DFT results

crystal & theory & theoretical minimum vertical band gap [eV] & experimental value \\
\hline
body-centered tetragonal ZnO & GW (G₀W₀@PBE) & 1.874 & ZnO (P63mc): band gap 3.35 eV (300 K) \\